Calculated properties

| Crystal | Case | Functional | Remark | Result |
|---|---|---|---|---|
| clean (100)-oriented TiN surface | tris(cyclopentadienyl)lanthanum adsorbed on a full inhibitor layer of aniline (bound by aniline → C6H6N* + ½ H2; 4.5 per nm²), 1.78 nm² supercell, gas pressure 10 Pa | transition-state theory on r2SCAN+rVV10 | not checked against measurements; its electronic state is in doubt; with estimated vibrations | base-10 logarithm of the equilibrium fractional coverage of the intact adsorbate at 250 °C, without reactions -6.6 |
| pristine Cu(111) | tris(acetylacetonato)rhodium adsorbed, surface cell area 1.48 nm² | RPBE//r2SCAN+rVV10 | not checked against measurements; a lower, reacted state exists | adsorption energy for molecular (undissociated) adsorption, negative if favorable 1.70 eV |
| amorphous HfO2 with 6.7 OH per nm² | reaction O-H* + Hf(NMe2)4 → O-Hf(NMe2)3* + HNMe2 (Hf(NMe2)4 = tetrakis(dimethylamido)hafnium) at a full inhibitor layer of imidazole (bound by imidazole + OH* → C3H3N2* + H2O; 3.3 per nm²), less one molecule per cell,, 1.19 nm² cell | HSE06-D3(BJ)//r2SCAN+rVV10 | not checked against measurements; from a constrained structure, not a true saddle; one patch of a glass that a learned potential made | transition-state energy relative to the separated reactants -1.25 eV; activation energy from the adsorbed state 0.23 eV; increase in TS energy caused by the inhibitor, relative to the uninhibited surface, each at its best site 0.80 eV |
| pristine W(110) | HfCl4 adsorbed on a full inhibitor layer of (dimethylamino)dimethyl(3,3,3-trifluoropropyl)silane (bound by SiMe2(C2H4CF3)(NMe2) → SiC6H13NF3* + CH3*; 1.3 per nm²), 1.48 nm² supercell, gas pressure 10 Pa | transition-state theory on optB88-vdW//r2SCAN+rVV10 | not checked against measurements; the inhibitors move aside, over an unknown barrier; with estimated vibrations | base-10 logarithm of the equilibrium fractional coverage of the intact adsorbate at 250 °C, without reactions -0.1 |
| amorphous SiO2 surface with an OH density of 4.1 nm⁻² | bis(cyclopentadienyl)dihydridomolybdenum adsorbed on a full inhibitor layer of acetic acid (bound by AcOH + OH* → C2H3O2* + H2O; 3.4 per nm²), surface cell area 1.45 nm² | HSE06-D3(BJ)//r2SCAN+rVV10 | not checked against measurements; one patch of a glass that a learned potential made; the slab has a lower form | adsorption energy for molecular (undissociated) adsorption, negative if favorable -0.79 eV |
| La2O3(0001) (hexagonal, hydroxylated, 10.0 OH/nm²) | tetrakis(dimethylamido)hafnium adsorbed, surface cell area 1.20 nm² | transition-state theory on optB88-vdW//r2SCAN+rVV10 | not checked against measurements; includes a rearrangement of the surface; the slab has a lower form; the surface has many forms, and lower ones may exist | activation energy for molecular desorption from the Arrhenius equation at 250 °C 1.73 eV; log10(k_des/s⁻¹) for molecular desorption at 150 °C 4.2; log10(k_des/s⁻¹) for molecular desorption at 250 °C 8.1; log10(k_des/s⁻¹) for molecular desorption at 350 °C 10.8; log10(k_des/s⁻¹) for molecular desorption at 450 °C 12.7 |
| bare Ru(0001) | reaction Cu(hfac)2 → Cu(hfac)* + hfac* (Cu(hfac)2 = bis(hexafluoroacetylacetonato)copper) at a full inhibitor layer of aniline (bound by aniline → C6H6N* + ½ H2; 1.9 per nm²), less one molecule per cell,, 1.57 nm² cell, gas at 10 Pa | transition-state theory on rev-vdW-DF2//r2SCAN+rVV10 | not checked against measurements; from a constrained structure, not a true saddle; with estimated vibrations | log10 of the net rate per site in s⁻¹ at 150 °C, ignoring competing reactions 4.1; log10 of the net rate per site in s⁻¹ at 250 °C, ignoring competing reactions 4.0; log10 of the net rate per site in s⁻¹ at 350 °C, ignoring competing reactions 3.8 |
| a-MoO3 with 4.1 OH/nm² (Mo native oxide model) | reaction O-H* + Ru(tmm)(CO)3 → O-Ru(CO)3(tmm·H)* (Ru(tmm)(CO)3 = tricarbonyl(trimethylenemethane)ruthenium) at a full inhibitor layer of pyridine (bound by pyridine → C5H4N* + H*; 2.0 per nm²), surface cell area 1.46 nm² | rev-vdW-DF2//r2SCAN+rVV10 | not checked against measurements; a structure isn't fully relaxed; from a constrained structure, not a true saddle; one patch of a glass that a learned potential made | transition-state energy relative to the separated reactants 0.18 eV; activation energy from the adsorbed state 0.92 eV; increase in TS energy caused by the inhibitor, relative to the uninhibited surface, each at its best site -0.01 eV |
| amorphous WO3 with 4.1 OH per nm² (a model of tungsten's native oxide), carrying the product of O-H* + RuCp2 → O-Ru(C5H5)* + CpH | reaction Ru(C5H5)* + H2 → RuH* + CpH, 1.46 nm² cell | r2SCAN+rVV10 | one patch of a glass that a learned potential made; the precursor's own reaction is doubtful | length of the new Ru-H bond in the product 1.57 Å |
| amorphous Al2O3 with 7.2 OH per nm², carrying the product of O-H* + MoCp2H2 → O-MoH2(C5H5)* + CpH | reaction MoH2(C5H5)* + H2 → MoH3(C5H5)* + H* (with that H on an atom that held the fragment), 1.11 nm² cell | r2SCAN+rVV10 | one patch of a glass that a learned potential made; the slab has a lower form | length of the new H-O bond in the product 0.96 Å; length of the new Mo-H bond in the product 1.73 Å |
| Ge(100)-(2×1), with one H on each dimer atom | SiCl4 adsorbed, 1.28 nm² cell, gas at 10 Pa | transition-state theory on ωB97M-V//r2SCAN+rVV10 | not checked against measurements | base-10 logarithm of the equilibrium fractional coverage of the intact adsorbate at 250 °C, without reactions -8.2 |
| a-Si3N4 surface bearing 4.3 NH2 groups and 4.3 NH groups per nm² | tricarbonyl(trimethylenemethane)ruthenium adsorbed on a full inhibitor layer of 1,2-ethanedithiol (bound by ethanedithiol + NH2* → C2H5S2* + NH3; 3.4 per nm²), surface cell area 1.16 nm² | optB88-vdW//r2SCAN+rVV10 | not checked against measurements; one patch of a glass that a learned potential made; the reference layer relaxed to a lower form; the slab has a lower form | adsorption energy for molecular (undissociated) adsorption, negative if favorable -0.68 eV |
| pristine Ir(111) | tricarbonyl(trimethylenemethane)ruthenium adsorbed on a full inhibitor layer of (dimethylamino)trimethylsilane (bound by SiMe3(NMe2) → SiC5H14N* + ½ H2; 1.9 per nm²), surface cell area 1.59 nm² | optB88-vdW//r2SCAN+rVV10 | not checked against measurements; it binds more strongly between the inhibitors | adsorption energy for molecular (undissociated) adsorption, negative if favorable -0.77 eV |